DFT results

formula	symmetry	case	functional	remark	result
Zn3Al	I4/mmm, no. 139	In-on-Al substitution (In_{Al}), substituted fraction x = 1/8	r2SCAN+D3(BJ)	-	D(E) averaged from about 0.4 eV below to about 0.4 eV above E_F 0.302 states/eV per atom
TaW2	I4/mmm	-	rev-vdW-DF2	-	D(E) averaged from about 0.4 eV below to about 0.4 eV above E_F 0.432 states/eV per atom
TiCoSi	Pnma, no. 62	-	PBEsol	-	D(E) averaged from about 0.4 eV below to about 0.4 eV above E_F 0.767 states/eV per atom
Y2MnPt3Si4	P-4m2, no. 115	neutral Si antisite on the Pt site (Si_{Pt}) (4-fold site), 30-site supercell	mBEEF	-	D(E) averaged from about 0.4 eV below to about 0.4 eV above E_F 0.335 states/eV per atom; DOS spin polarization near E_F -5.87 %; total spin moment per cell 10.72 Bohr magnetons; largest on-site spin moment 3.547 Bohr magnetons
TiRu2NiAl2	P4mm, no. 99	-	rev-vdW-DF2	-	D(E) averaged from about 0.4 eV below to about 0.4 eV above E_F 0.437 states/eV per atom
Ta4AlC3	P63/mmc	Au substituting for Al, 16.7% Au	LDA	-	D(E) averaged from about 0.4 eV below to about 0.4 eV above E_F 0.250 states/eV per atom
HfTa2WSi2	Fmm2, no. 42	neutral Hf antisite on the W site (Hf_{W}), 36-site supercell	HISS	-	D(E) averaged from about 0.4 eV below to about 0.4 eV above E_F 0.408 states/eV per atom
Co5RuGe2Si	Amm2, no. 38	-	HISS	-	D(E) averaged from about 0.4 eV below to about 0.4 eV above E_F 0.173 states/eV per atom; DOS spin polarization near E_F 7.88 %; largest on-site spin moment 1.882 Bohr magnetons
BaFe2Al9	P6/mmm, no. 191	-	PBEsol	-	D(E) averaged from about 0.4 eV below to about 0.4 eV above E_F 0.589 states/eV per atom
SnMoSe3Te	P3m1, no. 156	Sb-on-Te substitution (Sb_{Te}), substituted fraction x = 1/4	LDA	-	D(E) averaged from about 0.4 eV below to about 0.4 eV above E_F 0.339 states/eV per atom
Ba5Ga5Sn	P-6m2	Y substituting for Ba (14-fold site), 1 in 15	LDA	-	D(E) averaged from about 0.4 eV below to about 0.4 eV above E_F 0.428 states/eV per atom
Cs2WSBr5	I4mm, no. 107	-	PBEsol	doubtful: the average over energy may be far from the value at the Fermi level itself, and can even change the other way	D(E) averaged from about 0.4 eV below to about 0.4 eV above E_F 0.465 states/eV per atom
TiTaC	R3m	neutral Ti vacancy (site 1 of 2), 24-atom cell	HSE06	-	D(E) averaged from about 0.4 eV below to about 0.4 eV above E_F 0.370 states/eV per atom
YSi3	I4/mmm, no. 139	Sn-on-Si substitution (Sn_{Si}) (site 2 of 2), substituted fraction x = 1/24	v2-sregTM	-	D(E) averaged from about 0.4 eV below to about 0.4 eV above E_F 0.367 states/eV per atom
BaCu2O3	Cmmm, no. 65	neutral missing O atom (v_{O}) (3-fold site), 36-site supercell	LDA	-	D(E) averaged from about 0.4 eV below to about 0.4 eV above E_F 0.309 states/eV per atom
Ta2Pd9Zn	P4/mmm	neutral Ta vacancy, 24-atom cell	r2SCAN+SOC	-	D(E) averaged from about 0.4 eV below to about 0.4 eV above E_F 0.613 states/eV per atom